Formula	Symmetry	System	Method	Remark	Result
tungsten disilicide	I4/mmm, tetragonal	suspended 0.63 nm diameter [001]-oriented nanowire, longitudinal transport at 300 K, one 18-atom W6Si12 unit per period	RPBE on rescaled r2SCAN geometries	not checked against measurements	ballistic conductance 3.01 G₀; G_ballistic/A 0.739 ×10¹⁵ S/m²; (G_bal/A)/(G_bal/A)_bulk 5.19; ratio of electrical conductivity to that of the bulk for a common constant relaxation time 2.52
nickel monoaluminide	Pm-3m, cubic	suspended 1.71 nm diameter [100]-oriented nanowire, longitudinal transport at 300 K, one 56-atom Al28Ni28 unit per period	r2SCAN meta-GGA	not checked against measurements	conductance in the ballistic limit (Fermi energy shifted by -0.2 eV) 23.5 G₀; conductance in the ballistic limit (Fermi energy shifted by -0.1 eV) 23.7 G₀; conductance in the ballistic limit (Fermi energy shifted by +0.1 eV) 23.9 G₀; conductance in the ballistic limit (Fermi energy shifted by +0.2 eV) 23.6 G₀